Computed values

| crystal | symmetry | case | theory | calculated Eg (direct) [eV] |
|---|---|---|---|---|
| C6H2B2Cl2Se4 | P-1 | at 2 GPa | GW (G₀W₀@r²SCAN) | 4.589 |